Computed values

Calculations on MnNi2Rh3 in Cmmm with DFT (r2SCAN) yield a net spin moment of 0.00 μ_B/atom.
Calculations on NaAlH3BP2O10 in C2/c with DFT (r2SCAN) yield a hole effective mass at 2° from the normal to the ab plane of 5.5 m0, a m_h* (∥ b) of 8.0 m0 and a hole band mass in a direction inclined at 2° to [100] of 20 m0.
Calculations on K3Pd3P2 in R-3m with DFT (r2SCAN) yield a plasma frequency ω_p of 1.93 eV, an rms electron group velocity at E_F of 2.73 ×10⁵ m/s, a resistivity–mean free path product (ρλ) of 38.1 ×10⁻¹⁶ Ω m², a min. plasma freq. of 1.88 eV, a highest plasma frequency ω_p in any direction of 1.95 eV and a ρ_0λ along the best axis of 35.0 ×10⁻¹⁶ Ω m².
With DFT (r2SCAN), we obtain for YScCTe in P63mc a principal EFG component V_zz at the C site of 0.26 ×10²¹ V/m², a C-site field-gradient asymmetry parameter of 0.00, a principal EFG component V_zz at the Te site of 8.51 ×10²¹ V/m² and a Te-site field-gradient asymmetry parameter of 0.00.
With DFT (r2SCAN), we obtain for RbLaCuO3 in C2/m a formation energy per atom of -2.19 eV/atom.
With DFT (r2SCAN), we obtain for MgZrNi2Bi2 in I-42d a 11 component of the elastic stiffness tensor in Voigt notation of 184 GPa, a 12 component of the elastic stiffness tensor in Voigt notation of 57.1 GPa, a 13 component of the elastic stiffness tensor in Voigt notation of 54.3 GPa, a 33 component of the elastic stiffness tensor in Voigt notation of 181 GPa, a 44 component of the elastic stiffness tensor in Voigt notation of 54.7 GPa and a 66 component of the elastic stiffness tensor in Voigt notation of 50.6 GPa.
With DFT (r2SCAN), we obtain for SrSmCuS3 in Pnma a formation energy per atom of -1.94 eV/atom.
Calculations on RbCrP2Se5S2 in C2 with r2SCAN+rVV10 yield an electron mass parallel to the b-axis of 2.0 m0, an electron effective mass along a direction 10° from [10−1] of 5.3 m0 and an electron effective mass along a direction 8° from [101] of 11 m0.
Calculations on SrAgGa in P-6m2 with DFT (r2SCAN) yield a silver 4d occupation number per atom of 9.8, a centre of gravity of the occupied Ag 4d states with respect to the Fermi energy of -5.02 eV, a gallium 4s occupation number per atom of 1.6, a centre of gravity of the occupied Ga 4s states with respect to the Fermi energy of -6.00 eV, a gallium 4p occupation number per atom of 2.8 and a centre of gravity of the occupied Ga 4p states with respect to the Fermi energy of -1.49 eV.
Calculations on perovskite KVF3 with r2SCAN+U yield a highest spin moment in any atom-centred sphere of 2.26 μ_B.
With DFT (r2SCAN), we obtain for LaNiN3 in C2/m a formation energy per atom of -0.58 eV/atom.
With r2SCAN+rVV10, we obtain for C7H8ClNO3S in Cc a conduction-band density-of-states effective mass of 3.9 m0, an effective conduction band density of states (300 K) of 1.9e+20 cm^-3, an energy separation to the next conduction band of 0.03 eV, an effective mass of holes of 7.4 m0, a density of states effective mass of holes of 11 m0 and an effective valence band density of states (300 K) of 9.2e+20 cm^-3.